When RbCaAsO4 [Cmcm] is calculated with r2SCAN, the E_f is -2.23 eV/atom.
We ran r²SCAN+rVV10 on PbMgSnBr6 [P42nm] and found that its average Bader volume per Pb atom is 25.3 Å³, its average Bader volume per Mg atom is 6.1 Å³, its average Bader volume per Sn atom is 23.6 Å³ and its average Bader volume per Br atom is 40.2 Å³.